Simulation summary

WTi (Pm-3m, #221), Vac_W (q = 0) center, 32-atom cell; DFT-r2SCAN; near-Fermi-level density of states (DOS, window half-width ≈ 0.4 eV): 1.383 states/eV per atom
Pd5PtSi3 (Cm, #8); DFT-PBEsol; near-Fermi-level density of states (DOS, window half-width ≈ 0.4 eV): 0.209 states/eV per atom
CoAgAs4 (R-3m), Ge substituting for As (10-fold site), 6.25% Ge; DFT-PBEsol; near-Fermi-level density of states (DOS, window half-width ≈ 0.4 eV): 0.447 states/eV per atom
Zr3LaSi4 (Pm, #6), Nb_Zr center (site 2 of 3), under -0.75% of biaxial strain in the (001) plane (on the ordered crystal's own axes), 16.7% Nb; DFT (LDA); near-Fermi-level density of states (DOS, window half-width ≈ 0.4 eV): 0.426 states/eV per atom